According to r2SCAN+rVV10, In-substituted Pbca HfO2 (antipolar orthorhombic), In/(all cations) = 6.25%, compensating O vacancy site fraction = 1.56% (in-plane cell vectors of the polar phase's (001) plane scaled by -2% biaxial strain, own orientation of lowest energy, one special quasi-random Hf30In2O63 cell) has an average Bader charge per In atom of 2.01 e, an average Bader charge per Hf atom of 2.72 e and an average Bader charge per O atom of -1.36 e.